| compound | symmetry | case | method | work function [eV] |
|---|---|---|---|---|
| α-ZrSi | Pnma | (110) surface, 5.0 Å film | GGA-PBEsol | 4.2 |
| MgSnP | - | (100) film, about 9 Å thick (on the ordered crystal's own axes) | r²SCAN | 3.6 |
| CoNi2Pt2Si4 | - | thin film exposing the (11-20) face, about 8 Å thick, with Ir for the outermost Co | N12 | 4.7 |
| (110)-oriented Au3SbSn2 surface | #15 | 13.1 Å film | r2SCAN+D3(BJ)-ATM | 4.5 |
| Fe5Ga | C2/m | (010) surface, 8.0 Å film | HSE | 4.6 |
| AlCu5Zn2 | - | thin film exposing the (100) face, about 7 Å thick ({110} on the underlying tetragonal axes), with In for the outermost Al | HSE | 4.3 |
| (100)-oriented Al2Pd8Sb surface | #12 | 6.6 Å film | HSE03 | 4.5 |
| Zr6CO2 | - | (10-10) film, about 15 Å thick (on the ordered crystal's own axes), with Se for the outermost O | r²SCAN | 3.9 |